DFT results

crystal & symmetry & system & theory & remark & result \\
\hline
hexagonal MnSb$_3$Zr$_5$ & P6$_3$/mcm & Zr-site W (8-fold site), sublattice concentration 1/20 & r2SCAN & - & energy of substitution 2.72 eV \\
HfCu4Zn4 & I4/mmm & - & MS0 & - & near-Fermi-level density of states (DOS, window half-width ≈ 0.4 eV) 0.322 states/eV per atom \\
monoclinic BaIn$_2$O$_4$ & P2$_1$/m & - & r2SCAN & - & median optical excitation energy 8.692 eV \\
orthorhombic Ag$_2$Au$_3$Ba$_3$ & Cmcm & - & LDA & - & near-Fermi-level density of states (DOS, window half-width ≈ 0.4 eV) 0.452 states/eV per atom \\
BaMg6AgAu3 & Amm2 & - & PBEsol & - & volume per atom 21.5 A^3/atom \\
LaIrAl3 & I4mm & - & HSE06 & - & computed band gap E$_g$ 0.00 eV \\
monoclinic Hg$_4$Mg$_2$S$_2$SeTe$_3$ & Cm & - & HSE06 & doubtful: it includes the strain energy of another functional's geometry & enthalpy of mixing ΔH$_{mix}$ from the P3m1 end members MgHg$_2$STe$_2$ and MgHg$_2$SSe$_2$ -2.162 meV atom⁻¹ \\
monoclinic HfTe$_8$TiZr$_2$ & P2/m & free-standing 2D crystal, 1 ML & r2SCAN+D3(BJ) & - & energy of cleavage 0.38 J/m2 \\
rhombohedral AgCuPt$_2$Sc$_4$ & R$\bar{3}$m & - & HISS & - & near-Fermi-level density of states (DOS, window half-width ≈ 0.4 eV) 0.466 states/eV per atom \\
monoclinic IrSn$_4$ & C2/m & neutral vacancy on the Sn sublattice, 30-atom supercell, Ir-rich conditions & HSE06 & doubtful: it includes the strain energy of another functional's geometry & formation energy 1.15 eV \\
tetragonal Mo$_8$Ti & I4/mmm & - & EAM (force field) & - & elastic constant C$_{44}$ 109.3 GPa; Poisson's ratio (Voigt–Reuss–Hill average) 0.295; aggregate compressional wave velocity V$_P$ 6.396 km/s; S-wave velocity of the polycrystalline material 3.446 km/s; Debye characteristic temperature from elastic data 456.6 K \\
orthorhombic CoGe (100) & Pnma & 5.4-Å-thick slab & r2SCAN & doubtful: the cells may be in different spin or electronic states, so their differences needn't come from the stated change & net spin moment 0.72 μB/atom \\
VS2 & Cmce & sheet, 2 layers & r2SCAN+D3(BJ) & doubtful: so small a gap may close between the k-points & computed band gap E$_g$ 0.06 eV \\
triclinic CaCl$_2$H & P$\bar{1}$ & Cl-site Br (site 1 of 2), sublattice concentration 1/20 & SCAN+rVV10 & - & computed largest gap near E$_F$ 6.160 eV; computed energy gap between occupied and unoccupied states 6.160 eV \\
hexagonal Rh$_2$SnY & P6$_3$/mmc & neutral vacancy on the Y sublattice, 32 atoms/cell & r2SCAN & - & near-Fermi-level density of states (DOS, window half-width ≈ 0.4 eV) 0.688 states/eV per atom \\
tetragonal Hf$_5$Si$_4$ & P4$_1$2$_1$2 & - & optPBE-vdW & - & near-Fermi-level density of states (DOS, window half-width ≈ 0.4 eV) 0.514 states/eV per atom \\